First-principles data

## dimer-reconstructed Si(100)-(2×1) surface with each dimer atom capped by one H, etch step (*Si)2(*SiH)Si(OH) + H2O(g) + H2O(g) → (*Si)2Si(OH)2 + *SiH2 + H2O(g) (H2O breaking the Si-Si dimer bond, with a second H2O as the proton's relay), A = 1.18 nm² per surface cell
transition-state theory on ωB97M-V//r²SCAN+rVV10 results
remark: r2SCAN+rVV10 missed its lab check on barriers
log10(k/s⁻¹) from the adsorbed state at 25 °C: -9.9
log10(k/s⁻¹) from the adsorbed state at 250 °C: -0.9
log10(k/s⁻¹) from the adsorbed state at 600 °C: 3.8